Calculated properties

When trigonal PtBaSeO6 in P312, #149 is calculated with r2SCAN, the average electron effective mass is 1.13 mₑ. When Pd6In3Tl2Ga in Cmmm is calculated with r2SCAN+SOC, the formation energy is -0.40 eV/atom. We ran LDA on triclinic SnAlNaTeSe3 in P1, #1 and found that its formation energy is -0.62 eV/atom. We ran HISS on Zr2Si in I4/mcm (remark: without LO-TO splitting) and found that its maximum zone-center phonon frequency (no LO-TO splitting) is 348 cm⁻¹. When orthorhombic Be2CdS2Se in Imm2, #44 (-0.8% strain applied along the [100] axis) is calculated with DD-r2SCANH, the theoretical smallest direct gap is 3.095 eV. We ran r2SCAN on hexagonal Al4MgSr in P6/mmm, #191 (-1% strain applied along the [11-20] axis) (remark: doubtful: the k-mesh, or the interpolation on it, may be too coarse) and found that its crystallographic density D_x is 2.705 g cm⁻³, its average nearest-neighbor distance is 2.853 angstrom, its minimum distance from Sr to its nearest neighbors is 3.450 angstrom and its mean lateral strain ε_lat is 0.622 %. When cubic Ti3MgN in Pm-3m, #221 is calculated with PET-OMAD-S (machine-learned potential) (remark: without LO-TO splitting), the maximum zone-center phonon frequency (no LO-TO splitting) is 623 cm⁻¹. We ran PBEsol on monoclinic PdRb2AsP in P2_1/m, #11 (-1.2% (001) biaxial strain) and found that its lowest zone-centre optic mode frequency (negative when imaginary) is 53.71 cm⁻¹. We ran WC on FePt2Cu in P4/mmm and found that its net magnetization is 0.90 μ_B/atom. We ran OFR2 on cubic WScF6 in Fm-3m, #225 and found that its formation energy is -2.74 eV/atom. We ran MACE-MPA-0 (machine-learned potential) on TiW2Pt2Al3 in P4mm and found that its cell volume per atom is 15.1 Å^3/atom. When rhombohedral CsSbSTe in R3m, #160 is calculated with PBEsol0+SOC, the theoretical E_gap is 1.86 eV.